We ran r2SCAN+U on Rb2NaNpBr6 (P21/c) and found that its calculated band gap is 2.84 eV.
We ran HSE06 on Dy3SbO3 (C2/m) (remark: 4f levels left out) and found that its calculated band gap is 0.93 eV.
We ran HSE06 on NaCuMnSe3 (P21/m) and found that its calculated band gap is 0.00 eV.
We ran r2SCAN+rVV10 on C16H18N2O9 (P1) and found that its calculated band gap is 2.90 eV.
We ran HSE06 on PuGeF6 (Fm-3m) and found that its calculated band gap is 2.67 eV.
When LiZrCoSn (F-43m) is calculated with HSE06, the calculated band gap is 1.51 eV.
We ran HSE06 on FePO4 (P6422) and found that its calculated band gap is 4.15 eV.
We ran HSE06 on TlAcTeO6 (P-31c) and found that its calculated band gap is 3.49 eV.
When Ca4MnO5 (I4/m) is calculated with GW (G0W0@r2SCAN), the calculated band gap is 4.88 eV.
We ran r2SCAN+U on Na2CoTiF8 (Cmmm) and found that its calculated band gap is 2.34 eV.
When GaOBr (Pca21) is calculated with r2SCAN+rVV10, the calculated band gap is 2.48 eV.
We ran HSE06 on Sr3CdBr6Cl2 (C2/m) and found that its calculated band gap is 4.42 eV.
We ran HSE06 on CsIrO4 (I41/a) and found that its calculated band gap is 2.30 eV.
When C2H10N2Nd2O16S4 (P-1) is calculated with HSE06 (remark: 4f levels left out), the calculated band gap is 7.66 eV.
Experimentally, ZrO2 (phase not stated) has a band gap of 5.8 eV (indirect). We ran HSE06 on rutile-type ZrO2 and found that its calculated band gap is 5.21 eV.
We ran HSE06 on K2PtO2 (Immm) and found that its calculated band gap is 3.55 eV.
We ran HSE06 on C10H8O2 (P-1) and found that its calculated band gap is 4.89 eV.
We ran HSE06 on Sn3Bi2 (Immm) and found that its calculated band gap is 0.00 eV.
We ran HSE06 on Sr2MnHfO6 (Fm-3m) and found that its calculated band gap is 3.46 eV.
When YAuTe2 (Ima2) is calculated with r2SCAN+rVV10, the calculated band gap is 0.24 eV.
When Ti4Ni15Zn (P4/mmm) is calculated with r2SCAN, the calculated band gap is 0.00 eV.
We ran r2SCAN on BaPbOsO6 (P312) and found that its calculated band gap is 0.79 eV.
We ran HSE06 on HfP2Se6 (Fdd2) and found that its calculated band gap is 2.57 eV.
When CsYGeS4 (P21/m) is calculated with HSE06, the calculated band gap is 3.17 eV.
When MgCo2Si (P4/mmm) is calculated with r2SCAN, the calculated band gap is 0.00 eV.
We ran HSE06 on CsNaLiBr3 (Cmcm) and found that its calculated band gap is 5.77 eV.
We ran r2SCAN+rVV10 on C10H7Cu3I2N2S (C2/m) and found that its calculated band gap is 1.52 eV.
We ran HSE06 on La3PSe2 (P-3m1) and found that its calculated band gap is 0.00 eV.
When Ba5Re3O15(NO3) (P63cm) is calculated with HSE06, the calculated band gap is 3.98 eV.
We ran HSE06 on C10H5FN2 (P-1) and found that its calculated band gap is 3.08 eV.
We ran r2SCAN on V2CrCo3 (Cmmm) and found that its calculated band gap is 0.00 eV.
We ran HSE06 on Rb2RuBr4Cl2 (C2/m) and found that its calculated band gap is 1.73 eV.